tetragonal CaCdYZn (P4mm); DFT-PBEsol; Debye temperature Θ<sub>D</sub> from the average sound velocity: 260.6 K
monoclinic ordered PbSe<sub>0.5</sub>S<sub>0.5</sub> (C2/m); DFT-PBEsol; Debye temperature Θ<sub>D</sub> from the average sound velocity: 217.0 K
tetragonal K<sub>2</sub>CdSnS<sub>4</sub> (I-42m); DFT-PBEsol; Debye temperature Θ<sub>D</sub> from the average sound velocity: 223.4 K
rhombohedral Rb<sub>2</sub>K<sub>2</sub>CdSb<sub>2</sub> (R-3m); DFT-PBEsol; Debye temperature Θ<sub>D</sub> from the average sound velocity: 127.9 K